DFT results

Compound  Symmetry  System  Theory  Result
Ni<sub>8</sub>Ba<sub>7</sub>KO<sub>24</sub>  P-6m2, hexagonal  double counting: following, bands: r2scan, kelvin: 600  r²SCAN+DMFT at 600 K  spectral weight on magnetic ions normalised to the total at the poorer edge of the DMFT energy gap, assigned 0 if there is no gap or a broad band sets it 0.00 %
Mg3GePo4  Pm-3m  -  DFT (r2SCAN)  magnetic moment 0.00 μB/atom
CrY<sub>6</sub>Ge  P2<sub>1</sub>/m, monoclinic  -  DFT (r2SCAN)  calculated band gap E<sub>g</sub> 0.00 eV
CuNi3O4  I4/mmm  -  hybrid DFT (HSE06)  V/N 9.2 Å^3/atom